* non-crystalline InGaZnO4 formed by cooling at 270 kelvin per picosecond, H atom (neighbours Zn at 1.75 Å (which has 3 O), In at 1.88 Å (4 O); nearest O at 2.65 and 2.68 Å) at an O vacancy holding one H (charge 0; as H on metal; the missing O was bonded to 2 In and 1 Zn; nearest metals In at 2.0 Å, Zn at 2.1 Å, In at 2.6 Å, Ga at 3.2 Å and Ga at 3.3 Å): r²SCAN (remark: a learned potential made the glass; it may ionize in a larger cell; this form is never the stable one in HSE06) site-projected s spin magnetisation (PAW sphere) 0.003 electrons